HSE06 run on intermetallic IrPt3(100) slab [P4/nmm, No. 129], 8.2 Å slab finished: work function φ = 5.34 eV
HSE06 run on intermetallic AgGa3Al(10-10) slab [P63mc, No. 186], 10.2 Å slab finished: work function φ = 4.13 eV
r2SCAN run on intermetallic Ag3Cu2Al3(11-20) slab [R3m, No. 160], 5.7 Å slab finished: work function φ = 4.16 eV
PBEsol run on HfTa5W6 [Immm], (001) surface, 13.7 Å film finished: work function φ = 4.90 eV